Task: estimate the DFT (PBEsol) result for Ti₃MoN₂ in Imm2, no. 44 (+3% uniaxial strain along [001]).
Answer: density of electronic states g(E) within roughly 0.2 eV on either side of the Fermi level 0.684 states/eV per atom, strain energy per atom 7.318 meV/atom and σ (uniaxial, tension positive) 6.682 GPa

Task: estimate the DFT (PBEsol) result for Ag₅CuSn₂ in Pmm2, no. 25.
Answer: density of electronic states g(E) within roughly 0.2 eV on either side of the Fermi level 0.288 states/eV per atom

Task: estimate the DFT (LDA) result for Sc₄CdPb in P-6m2, no. 187 (+3% uniaxial strain along [1-100], other dimensions held).
Answer: density of electronic states g(E) within roughly 0.2 eV on either side of the Fermi level 1.393 states/eV per atom

Task: estimate the WC result for CoAgAl₂ in P4/mmm, no. 123.
Answer: density of electronic states g(E) within roughly 0.2 eV on either side of the Fermi level 0.329 states/eV per atom, Fermi-surface average of vF 6.393 10⁵ m/s, spin polarisation near the Fermi level 7.02 % and highest spin moment of any atom 0.543 μB